BN (F-43m), P dopant on a B site, zero net charge
functional: PBEsol (partly with r2SCAN force constants) + T-matrix
remark: not checked against measurements; from a small supercell, whose images affect the defect strongly
resonant frequency of phonon–defect scattering: 7.8 THz

wurtzite GaN, P dopant on a N site, zero net charge
functional: HSE06 (partly with r2SCAN force constants) + T-matrix
remark: not checked against measurements
resonant frequency of phonon–defect scattering: 4.0 THz

zinc-blende BP (F-43m), Ge on B's site, charge +1
functional: HSE06 (partly with r2SCAN force constants) + T-matrix
remark: not checked against measurements; from a small supercell, whose images affect the defect strongly
resonant frequency of phonon–defect scattering: 4.9 THz

zinc-blende AlAs (F-43m), O on As's site, charge +1, O relaxed off the site
functional: PBEsol (partly with r2SCAN force constants) + T-matrix
remark: not checked against measurements; the defect's scattering is probably a little low; a weak resonance can come from the cell's size
resonant frequency of phonon–defect scattering: 4.1 THz

AlSb (F-43m), Si on Sb's site, charge -1
functional: r2SCAN + T-matrix
remark: not checked against measurements; the defect's scattering is probably a little low; a weak resonance can come from the cell's size
resonant frequency of phonon–defect scattering: 3.1 THz

ZB GaAs, Al interstitial defect, defect charge of +1
functional: HSE06 (partly with r2SCAN force constants) + T-matrix
remark: not checked against measurements; the defect's scattering is probably a little low; a weak resonance can come from the cell's size
resonant frequency of phonon–defect scattering: 3.8 THz

alpha-BeO, Ga dopant on a Be site, defect charge of +1
functional: HSE06 (partly with r2SCAN force constants) + T-matrix
remark: not checked against measurements; the defect's scattering is probably a little low; a weak resonance can come from the cell's size
resonant frequency of phonon–defect scattering: 5.2 THz

cubic diamond (C), substitutional Zr impurity, zero net charge
functional: PBEsol (partly with r2SCAN force constants) + T-matrix
remark: not checked against measurements; from a small supercell, whose images affect the defect strongly
resonant frequency of phonon–defect scattering: 5.6 THz

wurtzite AlN (P63mc), Cr on Al's site, charge +1, 2 unpaired electrons
functional: r2SCAN + T-matrix
remark: not checked against measurements; the defect's scattering is probably a little low; a weak resonance can come from the cell's size; leaves out scattering by the defect's spin or reorientation
resonant frequency of phonon–defect scattering: 5.7 THz

MgO (Fm-3m), Bi dopant on a Mg site, defect charge of +1
functional: HSE06 (partly with r2SCAN force constants) + T-matrix
remark: not checked against measurements; the defect's scattering is probably a little low; a weak resonance can come from the cell's size
resonant frequency of phonon–defect scattering: 3.2 THz

3C-SiC (F-43m), Be dopant on a C site, charge q = 0, 2S = 2
functional: HSE06 (partly with r2SCAN force constants) + T-matrix
remark: not checked against measurements; leaves out scattering by the defect's spin or reorientation; from a small supercell, whose images affect the defect strongly
resonant frequency of phonon–defect scattering: 4.5 THz

cubic BAs (F-43m), Cr dopant on a B site, charge q = 0, 2S = 3
functional: r2SCAN + T-matrix
remark: not checked against measurements; leaves out scattering by the defect's spin or reorientation; rough, as an atom is too loosely held to be harmonic
resonant frequency of phonon–defect scattering: 0.92 THz

alpha-Al2O3, Ba dopant on an Al site, relaxed off-site Ba configuration, -1 charge state
functional: r2SCAN + T-matrix
remark: not checked against measurements; the defect's scattering is probably a little low; a weak resonance can come from the cell's size
resonant frequency of phonon–defect scattering: 3.9 THz

diamond-cubic Ge (Fd-3m), interstitial Mg, charge +2
functional: PBEsol (partly with r2SCAN force constants) + T-matrix
remark: not checked against measurements; the host's gap nearly or wholly closes in this functional
resonant frequency of phonon–defect scattering: 4.3 THz

cubic GaP, Sb dopant on a P site, zero net charge
functional: PBEsol (partly with r2SCAN force constants) + T-matrix
remark: not checked against measurements
resonant frequency of phonon–defect scattering: 2.0 THz

Si-I, substitutional Zn impurity, defect charge of -2
functional: r2SCAN + T-matrix
remark: not checked against measurements
resonant frequency of phonon–defect scattering: 3.0 THz